First-principles data

[HSE06] NaPSe3 [#12]: unit-cell parameter a = 11.77 Å, lattice parameter b = 8.154 Å, length of lattice vector c = 6.898 Å, calculated density = 3.516 g/cc, average distance from each atom to its closest neighbor = 2.340 Å, β (conventional cell) = 123.9 °
[MACE-MPA-0 (machine-learned potential)] Al2As8GaIn5 [#6], neutral Al vacancy (site 1 of 2), supercell size: 32 atoms, reference: pure elements: formation energy = 2.82 eV
[mBEEF] Br3KTl2(010) surface [#71], 16.4 Å thin film: electron affinity χ = 2.26 eV
[WC] Ir2Rh(101) surface [#139], 10.5 Å thin film: electronic density of states near the Fermi level (within about 0.2 eV) = 1.231 states/eV per atom
[PBEsol+DMFT] Cr5S8 [#12], P substituting for S (site 2 of 3), 1/16 substitution (remark: not the ground state): largest lasting magnetic moment of any d shell in the paramagnetic regime = 3.162 Bohr magnetons, largest equal-time local magnetic moment of any d shell = 3.400 Bohr magnetons
[r²SCAN] InZnZr2 [#123]: volume = 20.1 Å³ per atom
[vdW-DF3-opt1] MoZn6 [#225], Au substituting for Zn, 1/24 substitution: electronic density of states near the Fermi level (within about 0.4 eV) = 0.632 states/eV per atom
[HSE06] CdMg2Se2Te(100) surface [#36], 13.0 Å thin film: electron affinity χ = 3.34 eV
[r²SCAN+D3(BJ)] 1T-PtSe2 [#164], Ag substituting for Pt, 1/9 substitution: substitution energy = 1.61 eV
[LDA] Ca2MoO6Sc [#12], N substituting for O (4-fold site), 16.7% N doping: electronic density of states near the Fermi level (within about 0.4 eV) = 0.000 states/eV per atom, net μ_spin per cell = 0.000 Bohr magnetons, maximum site-projected spin moment = 0.000 Bohr magnetons
[LDA] BIr(100) surface [#63], 10.1 Å thin film: electronic density of states near the Fermi level (within about 0.2 eV) = 0.299 states/eV per atom
[PBEsol] Hg2SeTe3Zn2(11-20) surface [#156], 8.7 Å thin film: IP = 5.30 eV
[r²SCAN] CrN3Sr2(001) surface [#2], 18.1 Å thin film: IP = 3.30 eV
[LDA] CaO6TeZn2 [#146], S substituting for O (site 1 of 2), 1/24 substitution (remark: doubtful: it includes the strain energy of another functional's geometry): substitution energy = 3.14 eV
[PBEsol] Ti6V7 [#166]: electronic density of states near the Fermi level (within about 0.4 eV) = 1.801 states/eV per atom
[MACE-MPA-0 (machine-learned potential)] B2Fe5Ga [#140]: volume = 10.1 Å³ per atom